compound  case  method  remark  log10 of the forward rate constant in s⁻¹ at 200 °C  log10 of the forward rate constant in s⁻¹ at 300 °C  log10 of the forward rate constant in s⁻¹ at 400 °C
CO2* → CO* + O* on Ru(0001) at a CO precoverage of 9.8 nm⁻²  1.02 nm² cell  harmonic transition-state theory on RPBE//rev-vdW-DF2  the barrier may be too high, as the path starts above the reactants' lowest state; the reactant is unbound in this method, so this means little  -0.9  1.2  2.8